Computed values

At the RPBE//r²SCAN+rVV10 level, the reaction SiCl4(g) + H* → SiCl3* + HCl(g) (exchange with a surface group; the two bonds swap partners) at a surface Si atom on hydrogen-covered (111) surface of silicon (1.15 nm² supercell) (remark: not checked against measurements) shows an adsorption energy before reaction (negative if bound) of 0.16 eV, a reaction energy (from the separated reactants to the separated products) of 0.99 eV, a reaction energy (from the separated reactants to the adsorbed products, before desorption) of 1.05 eV and a desorption energy of the gaseous product of -0.06 eV.
At the rev-vdW-DF2//r²SCAN+rVV10 level, the reaction SiH4(g) → SiH3* + H* (dissociative adsorption) at the two atoms of one dimer (bare Ge and bare Ge) on otherwise H-saturated Si(001)(2×1) (2.36 nm² surface cell) (remark: not checked against measurements) shows an adsorption energy before reaction (negative if bound) of -0.28 eV and a reaction energy (from the separated reactants to the product) of -1.51 eV.
According to HSE06-D3(BJ)//r²SCAN+rVV10, the reaction O-GaMe2* + O3 → O-GaMe(CH2-OOOH)* (oxidant's insertion; following O-H* + GaMe3 → O-GaMe2* + CH4; the grafted Ga is bonded to one O and one OH of the surface) on hydroxylated α-cristobalite SiO2(101) with 4.9 single silanols per nm² (1.63 nm² surface cell) (remark: not checked against measurements; an electron probably moves on adsorption; the surface has already gained unpaired spins) has an adsorption energy before reaction (negative if bound) of -0.33 eV.
According to rev-vdW-DF2//r²SCAN+rVV10, the reaction CH4(g) → CH3* + H* (dissociative adsorption; CH3 goes to the Ga rest atom and H to the Ga adatom) at an adatom and the nearest rest atom (bare Ga and bare Ga) on 2×2 Ga adatom structure of clean GaN(0001) (1.05 nm² surface cell) (remark: not checked against measurements) has an adsorption energy before reaction (negative if bound) of -0.12 eV and a reaction energy (from the separated reactants to the product) of -0.74 eV.
According to RPBE//r²SCAN+rVV10, the ligand transfer F* + HBr → Br* + HF, which hands Br to a top Al atom (originally bonded to 3 O and 3 F) on fluorinated alpha-Al2O3(0001), 15.3 F/nm² (1.37 nm² surface cell) (remark: not checked against measurements) has an adsorption energy before reaction (negative if bound) of 0.08 eV, a reaction energy (from the separated reactants to the separated products) of 1.62 eV, a reaction energy (from the separated reactants to the adsorbed products, before desorption) of 1.70 eV and a desorption energy of the gaseous product of -0.08 eV.
At the HSE06-D3(BJ)//r²SCAN+rVV10 level, the reaction O-InMe2* + H2O → O-InMe(OH)* + CH4 (co-reactant's ligand exchange; following O-H* + InMe3 → O-InMe2* + CH4; the grafted In is bonded to one O and one OH of the surface) on wurtzite ZnO(0001) with a bridging hydroxyl coverage of 5.6 OH/nm² (1.08 nm² surface cell) (remark: not checked against measurements; the polar slab has an unscreened field) shows an adsorption energy before reaction (negative if bound) of -1.16 eV, a reaction energy (from the separated reactants to the separated products) of -1.15 eV, a reaction energy (from the separated reactants to the separated products, at the best site found) of -1.19 eV, a reaction energy (from the separated reactants to the adsorbed products, before desorption) of -1.42 eV and a desorption energy of the gaseous product of 0.27 eV.
According to HSE06-D3(BJ)//r²SCAN+rVV10, the ligand transfer F* + NbCl5 → Cl* + NbFCl4, which hands Cl to a top Hf atom (originally bonded to 5 F and 1 O) on amorphous HfO2 surface with an F coverage of 6.7 nm⁻² (1.19 nm² surface cell) (remark: not checked against measurements; one patch of a glass that a learned potential made; the surface is metastable, as it has a lower form) has an adsorption energy before reaction (negative if bound) of -1.79 eV and a reaction energy (from the separated reactants to the adsorbed products, before desorption) of -1.01 eV.
According to HSE06-D3(BJ)//r²SCAN+rVV10 with a ωB97M-V cluster correction, the reaction H(g) + Cl* → HCl(g) (abstraction by a radical) at a surface Si atom on Cl-covered Si0.75Ge0.25(001) 2×1 surface, epitaxially strained by −1.0% to match Si (2.36 nm² surface cell) (remark: not checked against measurements; one random arrangement of the alloy) has an adsorption energy before reaction (negative if bound) of 0.01 eV, a reaction energy (from the separated reactants to the separated products) of -0.28 eV, a reaction energy (from the separated reactants to the adsorbed products, before desorption) of -0.56 eV and a desorption energy of the gaseous product of 0.28 eV.
According to r²SCAN+rVV10, the reaction B2H6(g) → BH3* + BH3(g) (dissociative adsorption; one BH3 stays on the Ge rest atom) at an adatom and the nearest rest atom (bare Ge and bare Ge) on clean adatom-covered Ge(111)-(2×2) surface (1.66 nm² surface cell) (remark: not checked against measurements) has an adsorption energy before reaction (negative if bound) of -0.29 eV and a reaction energy (from the separated reactants to the separated products) of 0.89 eV.
According to HSE06-D3(BJ)//r²SCAN+rVV10, the reaction Hf(NMe2)4 → Hf(NMe2)3* + NMe2* (dissociative adsorption) on bare monoclinic ZrO2(-111) (1.33 nm² cell) (remark: not checked against measurements) has an adsorption energy before reaction (negative if bound) of -3.98 eV, a reaction energy (from the separated reactants to the product) of -3.53 eV and a reaction energy (from the separated reactants to the product, at the best site found) of -4.36 eV.
At the rev-vdW-DF2//r²SCAN+rVV10 level, the reaction SiH4(g) + H* → SiH3* + H2(g) (exchange with a surface group; the molecule's H atom bonds to the surface group's H atom, and the rest of the molecule stays on the surface) at a surface P atom on H-covered In0.5Ga0.5P(001)-2×2 (one H atom per surface dimer, 1.28 nm² supercell) (remark: not checked against measurements; one random arrangement of the alloy) shows an adsorption energy before reaction (negative if bound) of -0.26 eV, a reaction energy (from the separated reactants to the separated products) of 0.09 eV, a reaction energy (from the separated reactants to the adsorbed products, before desorption) of 0.02 eV and a desorption energy of the gaseous product of 0.07 eV.
According to HSE06-D3(BJ)//r²SCAN+rVV10, the reaction SiH3CH3(g) → SiH2CH3* + H* (dissociative adsorption) at the two atoms of one dimer (bare Si and bare Si) on clean Si(001)-2×1, with one Sb atom just under the site (2.36 nm² cell) (remark: not checked against measurements; its electronic state is in doubt) has an adsorption energy before reaction (negative if bound) of -0.74 eV and a reaction energy (from the separated reactants to the product) of -2.30 eV.
According to ωB97M-V//r²SCAN+rVV10, the reaction Si2H6(g) → SiH3* + SiH3* (dissociative adsorption; SiH3 goes to the C atom and SiH3 to the Si atom) at an atom of a step's edge and a top atom bonded to it (bare C and bare Si) on otherwise hydrogen-covered (0001) face of 4H-SiC with bilayer steps (2.62 nm² surface cell) (remark: not checked against measurements) has an adsorption energy before reaction (negative if bound) of -0.78 eV and a reaction energy (from the separated reactants to the product) of -2.83 eV.